ordered In0.5Ga0.5Sb (P3m1) was studied in revPBE, where its formation energy equals -0.1 eV/atom.